First-principles data

tetragonal Sn4In8Cd3FeAs16 in I-4m2, tetragonal by r2SCAN+rVV10 => bulk modulus 60 GPa
cubic Bi3Sr in Pm-3m, cubic by r2SCAN meta-GGA => magnetic moment 0.00 μB/atom
orthorhombic Al3LaSrO7 in Cmm2, orthorhombic by r2SCAN meta-GGA => formation energy -3.44 eV/atom
La2Ni4GaGe3 in P-4m2 by r2SCAN meta-GGA => magnetic moment 0.00 μB/atom
rhombohedral ZrKS2 in R-3m, rhombohedral by r2SCAN meta-GGA => calculated band gap 0.00 eV
monoclinic Tb5Se6 in C2/m, monoclinic, (20-1) facet by r2SCAN+rVV10 => surface energy 0.74 J/m2
rhombohedral SnInCl3 in R-3, rhombohedral by DD-RSH-CAM => calculated band gap by DD-RSH-CAM 3.95 eV
OsPdSb6 in Pn-3 by r2SCAN meta-GGA => formation energy -0.21 eV/atom
triclinic MnMg2SbO6 in P1, triclinic by r2SCAN+U => volume 10.6 Å³/atom
half-Heusler BiNiSc by r2SCAN+rVV10 => magnetic moment 0.00 μB/atom
triclinic (C6H13N2)(H2AsO4)·H2O in P-1, triclinic by r2SCAN+rVV10 => density 1.82 g/cm³, energy above competing phases 143 meV/atom, cohesive energy 4.12 eV/atom
hcp terbium in P6_3/mmc, hexagonal, no spin by r2SCAN+D4 => density 8.17 g/cm³, states at Fermi level 1.705 per eV per atom [experiment: Tb (P63/mmc): density = 8.3 g/cm³ (293 K)]